Calculated properties

Calculations on PtSeTe (space group P3m1, No. 156) with vdW-DF-C09 (remark: doubtful: it includes the strain energy of another functional's geometry) yield a formation energy per atom of -0.26 eV/atom.
With DFT-PBEsol, we obtain for ordered Ga0.5Al0.5As0.5Sb0.5 (space group R3m, No. 160) ((0001) in-plane biaxial strain of +0.8%) a frequency of the lowest Γ-point optical mode (negative values denote imaginary frequencies) of 48.59 cm^-1.
Calculations on a nanosheet of tungsten disulfide (ε_biax = +3% in plane) with GFN1-xTB (tight binding) yield a frequency of the lowest Γ-point optical mode (negative values denote imaginary frequencies) of 295.8 cm^-1.
Calculations on ZrW3N4 (space group P3m1, No. 156) with PET-OMat-S (machine-learned potential) yield a frequency of the lowest Γ-point optical mode (negative values denote imaginary frequencies) of 42.80 cm^-1.
With DFT-PBEsol, we obtain for chalcopyrite silver gallium sulfide (space group I-42d, No. 122) (initial symmetry: Cc (No. 9)) (remark: doubtful) a static dielectric constant κ of 10.2. Experiment gives AgGaS2 (I-42d) a static permittivity of 8.37 (chalcopyrite).
With MACE-MPA-0 (machine-learned potential), we obtain for AgCoO2 (space group R-3m) a volume per atom of 11.0 A^3/atom.
Calculations on Ge2Bi2Te5 (space group Cm, No. 8) (+3% biaxial (010) strain at constant perpendicular cell length) with DFT-PBE yield a calculated smallest valence-to-conduction band gap at the same k-point of 0.431 eV.
With PBE+D3(BJ), we obtain for As4P3Cl3 (space group Pc, No. 7) ((001) in-plane biaxial strain of +0.75%) a calculated smallest valence-to-conduction band gap at the same k-point of 0.717 eV.
Calculations on ZrTa8AlC6 (space group P-6m2) with MACE-MPA-0 (machine-learned potential) yield a volume per atom of 13.1 A^3/atom.
Calculations on a nanosheet of molybdenum diselenide (ε_biax = +0.5% in plane) with CHGNet 0.3.0 (machine-learned potential) yield a strain energy of 0.549 meV/atom and a mean in-plane 2D stress (positive = tensile) of 0.530 N/m.
With LAK, we obtain for NbO2 (space group C2/m) a density of states within about 0.4 eV of the Fermi energy of 0.282 states/eV per atom.
Calculations on NiCoPt6Si8 (space group Cm, No. 8) (+3% biaxial (001) strain at constant perpendicular cell length) with DFT-PBEsol (remark: doubtful) yield a strain energy of 31.93 meV/atom.